Computed values

InGaZnO4 (amorphous, quench rate = 270 K/ps), O atom (bonded to 1 In and 2 Ga; to 2 Ga without the defect; 2.81 Å from the defect) at an O vacancy holding one H (charge +1; as H on metal; the missing O was bonded to 1 In and 2 Ga; nearest metals Ga at 1.8 Å, Ga at 2.0 Å, In at 2.5 Å, In at 3.2 Å and Zn at 3.2 Å); LAK on r²SCAN geometries (remark: such values missed their lab check; a learned potential made the glass; includes a lasting rearrangement of the glass); quadrupole coupling C_Q of ¹⁷O: 5.00 MHz